Computed values

compound, system, method, remark, result
otherwise H-passivated Si(001)-2×1 surface, "reaction PH2* + H* → PH* + H2(g) (elimination from an adsorbed fragment; the group's H leaves with the other site's H, and its P atom bonds to that site) at neighbouring atoms of two dimers in one row (Ge-PH2 and Ge-H), slab model with a 2.36 nm² lateral cell", RPBE//r²SCAN+rVV10, not checked against measurements; a spin crossing wasn't calculated, activation barrier 1.98 eV; reverse barrier (from the adsorbed products) 0.84 eV
"hydroxylated m-ZrO2(-111), bridging OH coverage 4.5 nm⁻²", "reaction Mo(C6H6)2 → Mo(C6H6)* + C6H6, 1.33 nm² of surface per supercell", optB88-vdW//r²SCAN+rVV10, "r2SCAN+rVV10 missed its lab check on barriers; a lower path may exist; from a constrained structure, not a true saddle", activation barrier (from the adsorbed state) 2.12 eV
clean TiN (100) facet, "reaction APTES → C9H22NO3Si* + H* (by C-H scission, with the H going to the surface's N; APTES = (3-aminopropyl)triethoxysilane), 1.16 nm² of surface per supercell", optB88-vdW//r²SCAN+rVV10, r2SCAN+rVV10 missed its lab check on barriers; crowded by its periodic images, activation barrier (from the adsorbed state) 1.38 eV; transition-state energy (relative to the separated reactants) -1.42 eV
bare copper(110), "reaction SiMe3(NMe2) → SiMe3* + NMe2* (SiMe3(NMe2) = (dimethylamino)trimethylsilane), 1.08 nm² of surface per supercell", rev-vdW-DF2//r²SCAN+rVV10, r2SCAN+rVV10 missed its lab check on barriers; a lower path may exist, activation barrier (from the adsorbed state) 1.51 eV; transition-state energy (relative to the separated reactants) 0.59 eV
bare rhodium(111), "reaction MoCl5 → MoCl4* + Cl*, 0.99 nm² of surface per supercell", RPBE//r²SCAN+rVV10, r2SCAN+rVV10 missed its lab check on barriers; its electronic state is in doubt; r2SCAN+rVV10's magnetism here may be an artefact, activation barrier (from the adsorbed state) 0.12 eV; transition-state energy (relative to the separated reactants) -1.95 eV
a-TiO2 (4.1 OH/nm²), "reaction O-H* + HfCpCl3 → O-Hf(C5H5)Cl2* + HCl (HfCpCl3 = trichloro(cyclopentadienyl)hafnium), 1.46 nm² of surface per supercell", optB88-vdW//r²SCAN+rVV10, r2SCAN+rVV10 missed its lab check on barriers; one patch of a glass that a learned potential made, activation barrier (from the adsorbed state) 0.57 eV; transition-state energy (relative to the separated reactants) -1.13 eV
Si(110) surface with its remaining dangling bonds terminated by H, "reaction SnCl2(g) → SnCl2* (addition to dangling bonds; the Sn atom bridges the two sites) at two bonded surface atoms (bare Si and bare Si), slab model with a 1.25 nm² lateral cell", HSE06-D3(BJ)//r²SCAN+rVV10, r2SCAN+rVV10 missed its lab check on barriers; a barrierless path may exist; a lower path may exist, activation barrier (from the adsorbed state) 0.20 eV; transition-state energy (relative to the separated reactants) -0.98 eV; reverse barrier 0.36 eV
H-covered Ge(111), "reaction H* + H* → H2(g) (recombinative desorption) at two neighbouring top atoms (Ge-H and Ge-H), 1.25 nm² cell", r²SCAN+rVV10, this method missed its lab check on barriers, activation barrier 1.77 eV; reverse barrier (from the adsorbed products) 0.14 eV